| Compound | Space group | Case | Functional | Remark | Defect formation energy [eV] |
|---|---|---|---|---|---|
| tetragonal PbC₄O₄ (lead squarate) | I4₁/amd | neutral native O interstitial, 36-atom supercell, referenced to the pure elements | DFT (LDA) | doubtful: it includes the strain energy of another functional's geometry | 2.28 |
| monoclinic InGaAlAs₃ (indium gallium aluminum arsenide) | C2 | neutral missing Al atom (site 2 of 2), 36-atom supercell, referenced to the pure elements | DFT-PBEsol | - | 3.44 |
| trigonal LiRhSe₂ (lithium rhodium selenide) | P-3m1 | neutral Ar at an interstitial site, 36-atom supercell, referenced to the pure elements | rVV10 | - | 4.32 |
| tetragonal Mg-Sc-Zr compound MgScZr | P4/nmm | neutral Zr antisite on the Sc site, 24-atom supercell, referenced to the pure elements | DFT-PBEsol | - | 0.12 |
| tetragonal Ti₂NbCN₂ | I4mm | neutral missing N atom (next to 4 Nb and 2 Ti), 54-atom supercell, referenced to the pure elements | r2SCAN+rVV10 | - | 2.58 |
| monoclinic B₇P₄AsSb₂ | Cm | neutral Li at an interstitial site, 42-atom supercell, referenced to the pure elements | DFT (r2SCAN) | - | 1.45 |
| tetragonal Y-Zn-Ga-Al compound Y₂Zn₄GaAl₃ | P-4m2 | neutral native Y interstitial, 30-atom supercell, referenced to the pure elements | DFT (r2SCAN) | - | 3.88 |
| monoclinic MgZnGa₄O₈ (magnesium zinc gallium oxide) | C2/m | neutral missing Ga atom (6-fold site), 28-atom supercell, referenced to the pure elements | DFT (r2SCAN) | - | 9.39 |